Computed values

Compound	System	Theory	Remark	σ_peak (O K-edge absorption, 1st of 3 peaks) [Mb]	Absolute height of the 2nd of 3 peaks in the oxygen K-edge absorption spectrum [Mb]	O K-edge absorption cross section at the 3rd of 3 peaks [Mb]
am-InGaZnO4	O atom (neighbours Ga at 1.89 Å (which has 4 O), Zn at 2.00 Å (4 O), Zn at 2.12 Å (4 O), Zn at 2.13 Å (4 O); 2.41 Å from the defect) at an O vacancy (charge 0; the missing O was bonded to 1 In and 3 Zn; nearest metals In at 1.5 Å, Zn at 2.0 Å, Zn at 2.1 Å, Zn at 2.2 Å and Ga at 3.9 Å), spectral broadening 1 eV, measured ZnO peak used as the energy calibration standard	r2SCAN with half a core hole	not checked against measurements; a learned potential made the glass	1.45	0.85	0.51